Calculated properties

With hybrid DFT (HSE06), we obtain for Te on the Sb site (site 3 of 3) in Al8As5Sb3 (P1, triclinic) (site fraction 1/6) a calculated widest gap in the density of states around E_F of 1.671 eV and a calculated gap between the highest occupied and lowest unoccupied levels of 0.000 eV.
Calculations on S7SeZn8 (P-4m2, tetragonal) with r²SCAN+D3(BJ) yield a calculated widest gap in the density of states around E_F of 2.554 eV and a calculated gap between the highest occupied and lowest unoccupied levels of 2.554 eV.